Calculated properties

When Cs2AuBi (Pmma, #51) is calculated with r2SCAN+rVV10, the energy of formation is -0.42 eV per atom.